DFT results

When orthorhombic Sc2B3C (space group Imm2, orthorhombic) is calculated with DFT-PBEsol, the enthalpy of formation is -0.83 eV per atom.

We ran SevenNet-l3i5 (machine-learned potential) on monoclinic ordered BaMnNiSb0.5As1.5 (space group C2, monoclinic) and found that its enthalpy of formation is -0.59 eV per atom.

When rhombohedral Ba2PdGe (space group R3m, rhombohedral) is calculated with BEEF-vdW, the enthalpy of formation is -0.61 eV per atom.

When cubic VO2 (space group Fm-3m, cubic) is calculated with DFT (LDA), the enthalpy of formation is -2.42 eV per atom. Experimentally, VO2 (P21/c) has a formation enthalpy of -715.5 kJ/mol (298 K).

We ran PET-OMAD-S (machine-learned potential) on orthorhombic InGa2Al3P6 (space group Pmm2, orthorhombic) and found that its enthalpy of formation is -0.44 eV per atom.

We ran vdW-DF3-opt1 on triclinic Ag2LiInBr2Cl4 (space group P1, triclinic) (remark: doubtful: it includes the strain energy of another functional's geometry) and found that its enthalpy of formation is -1.08 eV per atom.

When Pb4CdTe5 (space group I4/m) is calculated with DFT-r2SCAN, the enthalpy of formation is -0.48 eV per atom.

When RbCoF6 (space group R-3m) is calculated with DFT-HSE06, the enthalpy of formation is -1.85 eV per atom.

When monoclinic PtCl3I (space group C2/m, monoclinic) is calculated with r²SCAN+D3(BJ), the enthalpy of formation is -0.61 eV per atom.

When tetragonal ordered In0.5Ga0.25Al0.25Sb (space group I-4, tetragonal) is calculated with PET-OMat-S+D3(BJ) (machine-learned potential), the enthalpy of formation is -0.05 eV per atom.

When tetragonal Sc2AuAg (space group P4/mmm, tetragonal) is calculated with DFT-r2SCAN, the enthalpy of formation is -0.59 eV per atom.

When rhombohedral HgIn4Sb4Se (space group R3m, rhombohedral) is calculated with PET-OMat-S (machine-learned potential), the enthalpy of formation is -0.14 eV per atom.

When CdHg2ZnTe4 (space group Cm) is calculated with rMS-RPBEl (remark: doubtful: it includes the strain energy of another functional's geometry), the enthalpy of formation is -0.32 eV per atom.

We ran GAM on TaVC (space group P31m) and found that its enthalpy of formation is -0.15 eV per atom.

We ran MACE-MPA-0 (machine-learned potential) on MgHf2Ti (space group P4/mmm) and found that its enthalpy of formation is 0.03 eV per atom.

When tetragonal SrAg2GaGe (space group I4mm, tetragonal) is calculated with DFT-r2SCAN, the enthalpy of formation is -0.36 eV per atom.

When Ag2HgSiS4 (space group Pmn21) is calculated with r²SCAN+D3(BJ) (remark: doubtful: it includes the strain energy of another functional's geometry), the enthalpy of formation is -0.46 eV per atom.

We ran DFT-r2SCAN on orthorhombic ordered Mg0.5Zn0.5Te (space group Pmn2_1, orthorhombic) and found that its enthalpy of formation is -0.79 eV per atom.

We ran TPSS on MoTaW4 (space group Cmmm) (remark: doubtful: it includes the strain energy of another functional's geometry) and found that its enthalpy of formation is -0.06 eV per atom.

When rhombohedral Nb2AuC (space group R-3m, rhombohedral) is calculated with optB88-vdW, the enthalpy of formation is -0.49 eV per atom.

We ran DFT-r2SCAN on KRuO3 (space group P21/m) and found that its enthalpy of formation is -1.35 eV per atom.

We ran MACE-MPA-0 (machine-learned potential) on trigonal La3In2Si (space group P-3m1, trigonal) and found that its enthalpy of formation is -0.52 eV per atom.

When rhombohedral Na2MnSnI6 (space group R3, rhombohedral) is calculated with vdW-DF-C09, the enthalpy of formation is -1.16 eV per atom.

When trigonal ordered Al0.5In0.5WO4 (space group P-3m1, trigonal) is calculated with DFT-r2SCAN, the enthalpy of formation is -2.32 eV per atom.

We ran DFT (LDA) on orthorhombic TaCr2N (space group Cmmm, orthorhombic) (remark: doubtful: it includes the strain energy of another functional's geometry) and found that its enthalpy of formation is -0.60 eV per atom.

When orthorhombic Ag2ZnSiS2Te2 (space group Fmm2, orthorhombic) is calculated with rev-vdW-DF2 (remark: doubtful: it includes the strain energy of another functional's geometry), the enthalpy of formation is -0.26 eV per atom.

When cubic LiBeP (space group F-43m, cubic) is calculated with DFT-r2SCAN, the enthalpy of formation is -0.60 eV per atom.

We ran DFT-PBEsol on tetragonal La4Ga2N (space group I4/mmm, tetragonal) and found that its enthalpy of formation is -0.69 eV per atom.

When Ca2MgNAs (space group P4/mmm) is calculated with DFT-HSE06, the enthalpy of formation is -1.05 eV per atom.

We ran DFT-PBEsol on monoclinic SrZnWO5 (space group C2/c, monoclinic) and found that its enthalpy of formation is -2.34 eV per atom.

When tetragonal Mg2ScAl (space group P4/mmm, tetragonal) is calculated with PET-OMAD-S (machine-learned potential), the enthalpy of formation is -0.18 eV per atom.

When trigonal ordered K0.25Rb0.75TlS (space group P3m1, trigonal) is calculated with BEEF-vdW, the enthalpy of formation is -0.78 eV per atom.